DFT results

Calculations on NaIn2I2Cl in C2/c with HSE06 (remark: doubtful: it includes the strain energy of another functional's geometry) yield a NaIn2I3–NaIn2Cl3 mixing energy (Immm endmembers as reference) of -6.700 meV atom⁻¹.